Simulation summary

Q: What does HSE06 give for Si on Hf's site next to Ti on Hf's site in monoclinic HfO2 (space group P21/c) (charge -1, spin 1/2, about C1 symmetry, nucleus: Si with 4 O at 1.65 to 1.73 Å and 1 Ti at 2.83 Å, part of the defect, 2.83 Å from the atom with the most spin)?
A: The net spin on the atom (in its Voronoi cell) is 0.001 electrons and the net s spin on the atom (in its PAW sphere) is 0.001 electrons.